First-principles data

Crystal & Symmetry & Method & B_0 [GPa] \\
\hline
triclinic ordered RuAl0.75In2.25 & No. 1 & PET-OMAD-S (machine-learned potential) & 99 \\